[SbF₃(OH)₂]²⁻ in aqueous solution, square pyramidal, singlet | B3LYP-D4/C-PCM with 12 explicit outer waters | average bond distance r(Sb–F): 2.371 Å | Sb–O(H) bond length (avg.): 2.040 Å | number of H-bonds donated to outer-shell waters: 2 | number of hydrogen bonds donated to the solute by outer-shell water molecules: 11